Task: estimate the HSE06 result for BaCu3O4 (space group Cmmm) (remark: doubtful).
Answer: total magnetic moment per atom 0.12 μB per atom

Q: What does rev-vdW-DF2 give for Co2Al3 (space group I4/mmm)?
A: The total magnetic moment per atom is 0.21 μB per atom.